Co in an interstitial position (Co$_{\mathrm{i}}$) in orthorhombic MgZnO$_2$ in Pmc2$_1$, orthorhombic (chemically ordered alloy) was studied in DFT-HSE06 (remark: a lower state may be missing; this method missed its lab check on levels), where its 0–0 transition energy for hole capture starting from charge state +1 equals 2.84 eV, its E$_{rel}$ (h⁺ capture at q = +1) equals 1.68 eV, its average phonon energy ⟨ħω⟩ for hole trapping at a defect of charge +1 equals 41 meV, its HR factor S, lower limit (h⁺ capture, charge state +1) equals 40.7, its crossing-point barrier for nonradiative multiphonon hole capture by the center in charge state +1 equals 0.20 eV and its photoluminescence peak energy for radiative recombination of a valence-band hole with the defect in charge state +1 equals 1.16 eV.

Li-site Sc (Sc$_{\mathrm{Li}}$) in ferroelectric LiNbO$_3$ in R3c, rhombohedral was studied in DD-RSH-CAM, where its 0–0 transition energy for hole capture starting from charge state +1 equals 5.15 eV, its E$_{rel}$ (h⁺ capture at q = +1) equals 0.84 eV, its average phonon energy ⟨ħω⟩ for hole trapping at a defect of charge +1 equals 95 meV, its HR factor S, lower limit (h⁺ capture, charge state +1) equals 8.9, its crossing-point barrier for nonradiative multiphonon hole capture by the center in charge state +1 equals 5.54 eV and its photoluminescence peak energy for radiative recombination of a valence-band hole with the defect in charge state +1 equals 4.31 eV.

Within DFT-HSE06, Zn-site P (P$_{\mathrm{Zn}}$) in cubic MgZn$_7$Se$_8$ in F$\bar{4}$3m, cubic (ordered alloy, 24g, Se×4 at 2.46 Å on average) is found to have a 0–0 transition energy for hole capture starting from charge state 0 of 1.68 eV, an E$_{rel}$ (h⁺ capture at q = 0) of 0.95 eV, an average phonon energy ⟨ħω⟩ for hole trapping at a defect of charge 0 of 13 meV, a HR factor S, lower limit (h⁺ capture, charge state 0) of 72.7, a crossing-point barrier for nonradiative multiphonon hole capture by the center in charge state 0 of 0.14 eV and a photoluminescence peak energy for radiative recombination of a valence-band hole with the defect in charge state 0 of 0.73 eV.

Within DFT-HSE06, Al-site Pt (Pt$_{\mathrm{Al}}$) in tetragonal GaAlSb$_2$ in P$\bar{4}$m2, tetragonal (chemically ordered alloy) (remark: a charge may not be stable) is found to have a ZPL (e⁻ capture at q = 0) of 0.65 eV, a structural relaxation energy after a defect of charge 0 captures an electron of 0.14 eV, a mean phonon energy ħω for electron capture at q = 0 of 15 meV, a lower bound on the Huang–Rhys factor S for electron capture in charge state 0 of 9.6, a classical nonradiative multiphonon (NMP) barrier for electron capture in charge state 0 of 0.44 eV and an emission peak energy for radiative electron capture in charge state 0 of 0.50 eV.

Within DD-RSH-CAM, La on Sn's site in Zn2SnO4 in P4122 (remark: a charge may not be stable; this method missed its lab check on levels) is found to have a ZPL (e⁻ capture at q = 0) of 2.76 eV, a structural relaxation energy after a defect of charge 0 captures an electron of 1.20 eV, a mean phonon energy ħω for electron capture at q = 0 of 49 meV, a lower bound on the Huang–Rhys factor S for electron capture in charge state 0 of 24.6, a classical nonradiative multiphonon (NMP) barrier for electron capture in charge state 0 of 0.50 eV and an emission peak energy for radiative electron capture in charge state 0 of 1.56 eV.